Calculated properties

Crystal & Space group & Case & Theory & Remark & Result & lab value \\
\hline
Ti2PbO6 & Pbcn, No. 60 & - & r²SCAN & - & average surface energy γ_avg of the Wulff particle 1.032 J/m2; area fraction of the dominant facet family in the Wulff shape 43 %; equilibrium morphology flatness 1.04; elongation of the equilibrium morphology 1.05; Wadell sphericity of the Wulff polyhedron 0.94; energy of formation of a 5 nm nanocrystal -2.434 eV atom⁻¹ & - \\
Mn2SiS4 olivine & - & - & HSE06 & - & theoretical energy band gap 2.5 eV & - \\
hexagonal VB2 & - & - & r²SCAN & - & calculated density 5.18 g cm⁻³; energy of cohesion 6.46 eV atom⁻¹; N(EF) 0.394 per eV per atom & density 5.07 g/cm³ (hexagonal, theoretical (X-ray) density), cohesive energy 6.43 eV per atom (hexagonal, atomization energy from thermochemical data at 298 K) \\
SnAlNb6 & Pm-3, No. 200 & - & r²SCAN & the magnetic order is undecided & site magnetic moment (max.) 0.11 Bohr magnetons; μ0M 0.11 T; absolute spin polarisation at the Fermi level 6 %; energy change from FM to the most stable non-FM ordering 1 meV per magnetic atom & - \\
wurtzite BeO(21-30) surface & P6_3mc, No. 186 & - & r²SCAN & - & γ_surf 1.6 J/m2 & - \\
RhSc3 & P6_3/mmc, No. 194 & non-spin-polarized & r2SCAN+rVV10 & - & calculated density 5.01 g cm⁻³; energy of cohesion 4.97 eV atom⁻¹; N(EF) 1.564 per eV per atom & - \\
NbErN2 & R-3m, No. 166 & - & HSE06 & 4f levels left out & theoretical energy band gap 0.0 eV & - \\
CdHo4S2 & Cmcm, No. 63 & - & HSE06 & 4f levels left out & theoretical energy band gap 0.0 eV & - \\